Computed values

Compound & System & Functional & Remark & E_B(Ge 3d5/2) (adsorbate-free surface E_vac = 0, calibrated to one experimental line) [eV] & Ge 3d5/2 binding energy shift relative to the substrate peak [eV] \\
\hline
pristine p(2×2)-reconstructed Ge(100) with buckled dimers & surface Ge atom (bonded to 3 Ge, and to Cl of the adsorbate; 0.6 Å below the adsorbate-free surface's top heavy atom; one of 4 alike) beside intact adsorbed MoOCl4, areal coverage of 0.78 per square nanometer & HSE06 ΔSCF on r²SCAN+rVV10 geometries & its lab check passed, but had no case like this; a 3p hole stands in for the 3d one; at best metastable, as a reacted form is lower & 34.37 & 0.55 \\